Compound & Space group & Theory & Result & expt. \\
\hline
orthorhombic Hf$_2$ZrFe$_4$Si$_4$ & No. 71 & r²SCAN & V/N 14.6 Å³/atom & - \\
triclinic MoO$_3$ & No. 2 & r²SCAN & stiffness matrix element C$_{45}$ 0.9 GPa; stiffness matrix element C$_{46}$ 3.1 GPa; stiffness matrix element C$_{56}$ -2.3 GPa & - \\
tetragonal Mg$_4$MoRh$_5$ & No. 123 & r²SCAN & zz component of the Mo electric-field-gradient tensor in its principal axis system 3.88 ×10²¹ V/m²; η of the EFG at Mo 0.00; Mo quadrupolar coupling magnitude 2.07 MHz; Mo NQR frequency ν$_{NQR}$ (highest line) 0.620 MHz & - \\
NiMn2O6 & P-31m & r2SCAN+U & density of states at the Fermi level 0.27 per eV per atom & - \\
Ag4AsSe3 & Cc & r²SCAN & V/N 23.6 Å³/atom & - \\
trigonal MnF$_3$ & No. 150 & r2SCAN+U & formation energy per atom -2.75 eV atom⁻¹ & MnF3 (C2/c): formation enthalpy -256 kcal/mol (298 K, mass spectrometry and calorimetry) \\
trigonal NaTl$_3$Mo$_2$O$_8$ & No. 164 & r²SCAN & V/N 17.8 Å³/atom & - \\
tetragonal Ti$_2$WGa$_2$ & No. 127 & r²SCAN & calculated energy gap 0.00 eV & - \\
monoclinic Ba$_2$Zn$_2$(PO$_4$)$_2$(TeO$_3$) & No. 14 & r²SCAN & stiffness matrix element C$_{44}$ 37.9 GPa; stiffness matrix element C$_{55}$ 24.8 GPa; stiffness matrix element C$_{66}$ 20.3 GPa; stiffness matrix element C$_{15}$ -8.2 GPa; stiffness matrix element C$_{25}$ -2.1 GPa; stiffness matrix element C$_{35}$ -1.3 GPa & - \\
tetragonal Ti$_2$Rh$_3$ & No. 139 & r²SCAN & compression modulus 205 GPa & - \\
Mo2O2(PO4)(P2O7) & P21/c & r2SCAN+U & effective mass of electrons 6.80 m_e & - \\
cubic Co$_4$AuSe$_8$ & No. 216 & r²SCAN & average atomic basin volume of cobalt from Bader analysis 10.4 Å³; average atomic basin volume of gold from Bader analysis 24.6 Å³; average atomic basin volume of selenium from Bader analysis 23.5 Å³ & - \\